Simulation summary

We ran GGA-PBEsol on Ti3Rh2Pd in P4/mmm and found that its elastic tensor component C13 is 178.6 GPa, its elastic tensor component C33 is 251.3 GPa, its elastic tensor component C44 is 60.87 GPa, its maximum site-projected spin moment is 0.106 μ_B, its direction-averaged ωp is 4.467 eV and its ab-plane unscreened plasma frequency is 4.631 eV. When La2MnO2 in No. 139 is calculated with r²SCAN (remark: not the ground state; doubtful: it relaxed to a cell whose proportions differ from the given one's by over 8%), the elastic tensor component C13 is 28.19 GPa, the elastic tensor component C33 is 49.05 GPa, the elastic tensor component C44 is 19.58 GPa, the maximum site-projected spin moment is 5.360 μ_B, the Poisson's ratio from the Hill-averaged bulk and shear moduli is 0.253 and the speed of sound (longitudinal, polycrystalline) is 4.001 km s⁻¹. We ran GGA-PBEsol on MgZr2Au in No. 99 and found that its elastic tensor component C13 is 76.71 GPa, its elastic tensor component C33 is 118.6 GPa, its elastic tensor component C44 is 59.26 GPa, its direction-averaged ωp is 3.911 eV, its ab-plane unscreened plasma frequency is 3.874 eV and its Drude plasma energy ħω_p along the c axis is 3.984 eV. When HfRhAu2 in No. 123 is calculated with HSE, the elastic tensor component C13 is 168.7 GPa, the elastic tensor component C33 is 228.2 GPa, the elastic tensor component C44 is 75.60 GPa, the Poisson's ratio from the Hill-averaged bulk and shear moduli is 0.377, the speed of sound (longitudinal, polycrystalline) is 3.938 km s⁻¹ and the speed of sound (shear waves, polycrystal) is 1.749 km s⁻¹. We ran HSE on BaMgAsBr in P4/nmm and found that its elastic tensor component C13 is 21.80 GPa, its elastic tensor component C33 is 46.40 GPa, its elastic tensor component C44 is 12.70 GPa, its Poisson's ratio from the Hill-averaged bulk and shear moduli is 0.287, its speed of sound (longitudinal, polycrystalline) is 3.522 km s⁻¹ and its speed of sound (shear waves, polycrystal) is 1.925 km s⁻¹. When Ca2AuAg in No. 123 is calculated with GGA-PBEsol, the elastic tensor component C13 is 39.81 GPa, the elastic tensor component C33 is 70.43 GPa, the elastic tensor component C44 is 26.05 GPa, the Poisson's ratio from the Hill-averaged bulk and shear moduli is 0.313, the speed of sound (longitudinal, polycrystalline) is 3.387 km s⁻¹ and the speed of sound (shear waves, polycrystal) is 1.767 km s⁻¹. When HfPt2S6 in No. 148 is calculated with rev-vdW-DF2, the elastic tensor component C13 is 21.00 GPa, the elastic tensor component C33 is 32.24 GPa, the elastic tensor component C44 is 13.21 GPa and the Poisson's ratio from the Hill-averaged bulk and shear moduli is 0.273. When Sc3In2N5 in I4/mmm is calculated with GGA-PBEsol, the elastic tensor component C13 is 124.7 GPa, the elastic tensor component C33 is 325.9 GPa, the elastic tensor component C44 is 133.7 GPa, the Poisson's ratio from the Hill-averaged bulk and shear moduli is 0.235, the speed of sound (longitudinal, polycrystalline) is 7.741 km s⁻¹ and the speed of sound (shear waves, polycrystal) is 4.557 km s⁻¹. When Ga2SSe2 in No. 109 is calculated with GGA-PBEsol, the elastic tensor component C13 is 8.75 GPa, the elastic tensor component C33 is 44.98 GPa, the elastic tensor component C44 is 17.74 GPa, the Poisson's ratio from the Hill-averaged bulk and shear moduli is 0.319, the speed of sound (longitudinal, polycrystalline) is 3.234 km s⁻¹ and the speed of sound (shear waves, polycrystal) is 1.667 km s⁻¹. When CoPtH6 in No. 148 is calculated with HSE, the elastic tensor component C13 is 31.13 GPa, the elastic tensor component C33 is 109.7 GPa, the elastic tensor component C44 is 31.31 GPa, the maximum site-projected spin moment is 1.019 μ_B, the Poisson's ratio from the Hill-averaged bulk and shear moduli is 0.222 and the speed of sound (longitudinal, polycrystalline) is 3.536 km s⁻¹. We ran GGA-PBEsol on MgCdZn4S6 in No. 156 and found that its elastic tensor component C13 is 45.73 GPa, its elastic tensor component C33 is 131.6 GPa, its elastic tensor component C44 is 21.27 GPa, its Poisson's ratio from the Hill-averaged bulk and shear moduli is 0.334, its speed of sound (longitudinal, polycrystalline) is 5.153 km s⁻¹ and its speed of sound (shear waves, polycrystal) is 2.574 km s⁻¹. When ZrHf2S2Se4 in P-3m1 is calculated with rVV10, the elastic tensor component C13 is 11.56 GPa, the elastic tensor component C33 is 42.96 GPa, the elastic tensor component C44 is 10.56 GPa and the Poisson's ratio from the Hill-averaged bulk and shear moduli is 0.238. We ran HSE on CsIBr2 in No. 166 and found that its elastic tensor component C13 is 3.66 GPa, its elastic tensor component C33 is 17.66 GPa, its elastic tensor component C44 is 3.57 GPa, its Poisson's ratio from the Hill-averaged bulk and shear moduli is 0.308, its speed of sound (longitudinal, polycrystalline) is 1.738 km s⁻¹ and its speed of sound (shear waves, polycrystal) is 0.915 km s⁻¹. We ran GGA-PBEsol on CsRbZn2P2 in P-3m1 and found that its elastic tensor component C13 is 10.29 GPa, its elastic tensor component C33 is 61.44 GPa, its elastic tensor component C44 is 17.09 GPa, its Poisson's ratio from the Hill-averaged bulk and shear moduli is 0.221, its speed of sound (longitudinal, polycrystalline) is 4.184 km s⁻¹ and its speed of sound (shear waves, polycrystal) is 2.503 km s⁻¹. When Al4NP3 in No. 115 is calculated with SG4, the elastic tensor component C13 is 83.08 GPa, the elastic tensor component C33 is 121.8 GPa, the elastic tensor component C44 is 60.67 GPa, the Poisson's ratio from the Hill-averaged bulk and shear moduli is 0.296, the HV (empirical estimate) is 7.451 GPa and the speed of sound (longitudinal, polycrystalline) is 8.094 km s⁻¹. We ran HSE12s on LaAg2GaS4 in No. 82 and found that its elastic tensor component C13 is 48.62 GPa, its elastic tensor component C33 is 71.60 GPa, its elastic tensor component C44 is 10.32 GPa, its Poisson's ratio from the Hill-averaged bulk and shear moduli is 0.410, its speed of sound (longitudinal, polycrystalline) is 3.798 km s⁻¹ and its speed of sound (shear waves, polycrystal) is 1.480 km s⁻¹. When InBN2 in No. 115 is calculated with LDA, the elastic tensor component C13 is 162.2 GPa, the elastic tensor component C33 is 448.7 GPa, the elastic tensor component C44 is 127.8 GPa, the Poisson's ratio from the Hill-averaged bulk and shear moduli is 0.275, the speed of sound (longitudinal, polycrystalline) is 7.738 km s⁻¹ and the speed of sound (shear waves, polycrystal) is 4.308 km s⁻¹. We ran GGA-PBEsol on HfCu in No. 129 and found that its elastic tensor component C13 is 116.4 GPa, its elastic tensor component C33 is 199.6 GPa, its elastic tensor component C44 is 76.35 GPa, its Poisson's ratio from the Hill-averaged bulk and shear moduli is 0.307, its speed of sound (longitudinal, polycrystalline) is 4.241 km s⁻¹ and its speed of sound (shear waves, polycrystal) is 2.236 km s⁻¹. We ran GGA-PBEsol on Al2SiTe in No. 122 and found that its elastic tensor component C13 is 42.85 GPa, its elastic tensor component C33 is 86.52 GPa, its elastic tensor component C44 is 36.65 GPa, its Poisson's ratio from the Hill-averaged bulk and shear moduli is 0.281, its speed of sound (longitudinal, polycrystalline) is 5.359 km s⁻¹ and its speed of sound (shear waves, polycrystal) is 2.959 km s⁻¹. When SrPb2Te3 in No. 164 is calculated with GGA-PBEsol, the elastic tensor component C13 is 32.93 GPa, the elastic tensor component C33 is 60.59 GPa, the elastic tensor component C44 is 38.32 GPa, the Poisson's ratio from the Hill-averaged bulk and shear moduli is 0.262, the speed of sound (longitudinal, polycrystalline) is 3.201 km s⁻¹ and the speed of sound (shear waves, polycrystal) is 1.818 km s⁻¹. We ran GGA-PBEsol on Mn3Ni2 in P4/mmm (remark: doubtful) and found that its elastic tensor component C13 is 166.4 GPa, its elastic tensor component C33 is 187.1 GPa, its elastic tensor component C44 is 127.0 GPa, its maximum site-projected spin moment is 3.426 μ_B, its Poisson's ratio from the Hill-averaged bulk and shear moduli is 0.342 and its speed of sound (longitudinal, polycrystalline) is 5.603 km s⁻¹. When Sc2PC in No. 166 is calculated with GGA-PBEsol, the elastic tensor component C13 is 89.40 GPa, the elastic tensor component C33 is 186.2 GPa, the elastic tensor component C44 is 86.85 GPa, the direction-averaged ωp is 4.875 eV, the ab-plane unscreened plasma frequency is 5.863 eV and the directionally averaged resistivity–mean free path product is 14.76 10⁻¹⁶ Ω m². When HfPdCu in No. 107 is calculated with GGA-PBEsol, the elastic tensor component C13 is 121.2 GPa, the elastic tensor component C33 is 310.0 GPa, the elastic tensor component C44 is 68.23 GPa, the direction-averaged ωp is 4.385 eV, the ab-plane unscreened plasma frequency is 4.629 eV and the Drude plasma energy ħω_p along the c axis is 3.850 eV. We ran rVV10 on Na2MoBr6 in No. 148 and found that its elastic tensor component C13 is 10.71 GPa, its elastic tensor component C33 is 27.57 GPa, its elastic tensor component C44 is 8.13 GPa, its maximum site-projected spin moment is 1.662 μ_B and its Poisson's ratio from the Hill-averaged bulk and shear moduli is 0.297.